First-principles data

compound; system; theory; remark; result
PH3 adsorbed on bare monoclinic HfO2(-111); coverage 0.76 per nm², intact; ωB97M-V//r²SCAN+rVV10; not checked against measurements; adsorption energy, negative when adsorption is favourable -0.76 eV
GaMe3 adsorbed on α-cristobalite SiO2(101) with 2.4 OSiMe3 and 2.4 OH per nm²; coverage 0.61 per nm², intact; RPA+rSE@PBEsol//r²SCAN+rVV10; "not checked against measurements; distant slab atoms move, so it may depend on the cell's size; one of several forms of this termination"; adsorption energy, negative when adsorption is favourable -0.65 eV
H2 adsorbed on Ru(0001) precovered with 0.6 cymene per nm²; 1.59 nm² cell, cymene: p-cymene; rev-vdW-DF2; this method missed its lab check on clean surfaces; surface binding energy of the adsorbate, Eb (negative if bound) -0.48 eV
TiCl4 on 2×1-reconstructed Si0.5Ge0.5(100) with both atoms of each dimer capped by one Cl; coverage 0.82 per nm², intact; RPBE-D3//r²SCAN+rVV10; "not checked against measurements; one random arrangement of the alloy"; adsorption energy, negative when adsorption is favourable -0.28 eV